Calculated properties

formula  space group  case  functional  remark  result
SrMg2UN4  #121  (101) facet  DFT (r2SCAN)  -  ionization energy 2.65 eV
U3Ru4P4  #71  -  DFT (r2SCAN)  -  largest atomic moment 1.97 μB; magnetisation 0.00 T; size of the spin polarisation at Fermi level 0.00 %; lead of parallel spins over the best other order -31 meV per magnetic atom
Mg11V6O26  #2  gap: HSE06, wavelength: 223, period: 100, width: 30, height: 150  r2SCAN+U with the gap of HSE06, with independent particles  -  film's refractive index n at 223 nm 2.67; film's extinction coefficient k at 223 nm 0.55
Tc8Rh  I4/mmm  (100) surface  DFT (r2SCAN)  -  work function 4.35 eV
Ba2RhCu  #194  -  vdW-DF3-opt2  -  magnetic moment 0.00 μB per atom
Mo3As2O12  #14  -  hybrid DFT (HSE06)  -  volume 15.6 Å³ per atom
Al2VO5  #15  temperature: 300  r2SCAN+U  without scattering by spins  lattice thermal conductivity in its best direction at 300 K by the Boltzmann equation in r2SCAN+U 15.84 W/(m K); mean lattice thermal conductivity with one isotope of each element at 300 K by the Boltzmann equation in r2SCAN+U 14.91 W/(m K); lattice thermal conductivity along a at 300 K by the Boltzmann equation in r2SCAN+U 14.51 W/(m K); lattice thermal conductivity along b at 300 K by the Boltzmann equation in r2SCAN+U 14.43 W/(m K); lattice thermal conductivity along c at 300 K by the Boltzmann equation in r2SCAN+U 15.44 W/(m K)
chalcopyrite BeGeP2  -  -  DFT (r2SCAN)  -  lattice thermal conductivity in its best direction at 300 K by the Boltzmann equation in r2SCAN 69.99 W/(m K)
CdZn2O3  #9  -  r2SCAN+rVV10  -  formation energy -1.49 eV per atom
ordered NbW0.5Mo0.5  #225  -  DFT (r2SCAN)  -  formation energy -0.08 eV per atom
MAX-phase Zr2InN  -  -  isotropic Eliashberg theory in r2SCAN  -  superconducting temperature by isotropic Eliashberg theory in r2SCAN 0.5 K
Ba3NiO4  #161  -  hybrid DFT (HSE06)  -  calculated band gap 3.57 eV
ZnBeO2  #122  temperature: 300, bands: hse06, carriers: electrons, doping: 18  perturbation theory (r2SCAN)  -  electronic permittivity, as AMSET was given it 3.6
Ca3InN3  #176  -  Boltzmann equation in the hybrid HSE06  -  share of the lattice thermal conductivity that is tunnelling between modes at 300 K by the Boltzmann equation in HSE06 6.65 %; ratio of the best direction's lattice thermal conductivity to the worst's at 300 K by the Boltzmann equation in HSE06 1.33; lattice thermal conductivity in its worst direction at 300 K by the Boltzmann equation in HSE06 4.00 W/(m K); mean width of the phonons, as a share of their frequency, at 300 K by the Boltzmann equation in HSE06 2.00 %; mean lattice thermal conductivity in HSE06 at 300 K 4.4 W/(m K)
ordered Hg0.5Cd0.5Te  #160  -  hybrid DFT (HSE06)  -  calculated band gap 0.59 eV
PrY3S6  #11  -  AMSET (on r2SCAN's bands)  -  mobility of electrons in the photodiode 28.0 cm²/(V s); mobility of holes in the photodiode 25.0 cm²/(V s)
NaGdTi2O6  #31  -  r2SCAN+U  the magnetic order is undecided  magnetic moment 0.70 μB per atom
Cu3HgTe2  #12  -  r2SCAN+rVV10  -  density 7.98 g/cm³; energy above competing phases 49 meV/atom; cohesive energy 3.06 eV/atom; states at Fermi level 0.29 per eV per atom
antiperovskite Lu3AlC  -  -  DFT (r2SCAN)  -  volume 21.0 Å³ per atom
Hg2ZnS3  #36  -  DFT (r2SCAN)  -  shear modulus 20 GPa; Young's modulus 55 GPa
MgSnP2  #122  -  DFT (r2SCAN)  -  electronic permittivity by r2SCAN 8.12
antipovite (Cu5O2(PO4)2)  -  temperature: 300  r2SCAN+U  -  share of the heat-carrying phonons' scattering that is by four-phonon collisions at 300 K by the Boltzmann equation in r2SCAN+U 25.0 %; free path beyond which half of the heat is carried at 300 K by the Boltzmann equation in r2SCAN+U 4.7 nm
Ba4Nb2O9  #176  -  HSE06, of the electrons alone, at long wavelengths  -  birefringence 0.114; refractive index 1.886
Fe6GaTi5O18  #1  -  r2SCAN+U  -  density 4.92 g/cm³; energy above competing phases 15 meV/atom